Computed values

Within PET-OMat-S (machine-learned potential), a neutral Zn vacancy (site 2 of 4) in MgZn2Se2Te (P3m1) (48-atom cell, from the pure elements) is found to have a formation energy of 2.42 eV.

Within HSE06, V(As)⁰ (site 1 of 2) in ordered GaP₀.₅As₀.₅ (Pmc2₁) (32-atom cell, chemical potentials of the pure elements) (remark: doubtful: it includes the strain energy of another functional's geometry) is found to have a formation energy of 3.58 eV.

Within PET-OMat-S (machine-learned potential), V(Y)⁰ (6-fold site) in Y₃Zr₂N₄ (P3̄m1) (36-atom cell, chemical potentials of the pure elements) is found to have a formation energy of 3.91 eV.

Mg(Co)⁰ (next to 6 Co, 3 Mg and 5 Ti) in MgTi₃Co₄ (R3̄m) (32-atom cell, chemical potentials of the pure elements) was studied in PBEsol, where its formation energy equals 1.94 eV.

Within r2SCAN, a neutral Rh-on-Ru antisite in RuRh3 (I4/mmm) (32-atom cell, Rh-rich) is found to have a formation energy of -0.07 eV.

In(Sr)⁰ in SrPt₂ZnIn (I4̄m2) (25-atom cell, chemical potentials of the pure elements) was studied in HSE06 (remark: doubtful: it includes the strain energy of another functional's geometry), where its formation energy equals 1.78 eV.

Within HSE06, V(Ni)⁰ in Ca₃Ni₂Zn₂Sb₄ (P3̄m1) (33-atom cell, chemical potentials of the pure elements) (remark: doubtful: it includes the strain energy of another functional's geometry) is found to have a formation energy of -0.59 eV.

Within HSE06, V(Zn)⁰ in BaCa₂ZnSe₄ (Cmcm) (32-atom cell, chemical potentials of the pure elements) (remark: doubtful: it includes the strain energy of another functional's geometry) is found to have a formation energy of 4.20 eV.

Au(Ni)⁰ in RhNiAuIn (F4̄3m) (32-atom cell, chemical potentials of the pure elements) was studied in HSE06 (remark: doubtful: it includes the strain energy of another functional's geometry), where its formation energy equals 0.10 eV.

Within WC, V(Sb)⁰ (site 2 of 2) in ordered InP₀.₅Sb₀.₅ (Ima2) (32-atom cell, chemical potentials of the pure elements) (remark: doubtful: it includes the strain energy of another functional's geometry) is found to have a formation energy of 1.63 eV.

Cu(Co)⁰ in TaCo₂Cu (P4/mmm) (32-atom cell, chemical potentials of the pure elements) was studied in HSE06 (remark: doubtful: it includes the strain energy of another functional's geometry), where its formation energy equals 0.90 eV.

Within r²SCAN+SOC, Inᵢ⁰ in ZrPdIn₂ (P4/mmm) (32-atom cell, chemical potentials of the pure elements) is found to have a formation energy of 4.53 eV.

Within HSE06, a neutral P-on-Ru antisite in CoRuP2 (P21/m) (32-atom cell, from the pure elements) (remark: doubtful: it includes the strain energy of another functional's geometry) is found to have a formation energy of 3.43 eV.

Within LDA, a neutral Co-on-Sn antisite in MnCo2Sn (P4/mmm) (32-atom cell, from the pure elements) (remark: doubtful: it includes the strain energy of another functional's geometry) is found to have a formation energy of 1.60 eV.

V(Zn)⁰ in Cu₇Zn (Fm3̄m) (32-atom host supercell, Cu-rich regime) was studied in PBEsol, where its formation energy equals 1.20 eV.

V(Te)⁰ (next to 3 Cd and 1 Hg) in ordered Cd₀.₅Hg₀.₅S₀.₅Te₀.₅ (R3m) (32-atom cell, chemical potentials of the pure elements) was studied in HSE06 (remark: doubtful: it includes the strain energy of another functional's geometry), where its formation energy equals 1.56 eV.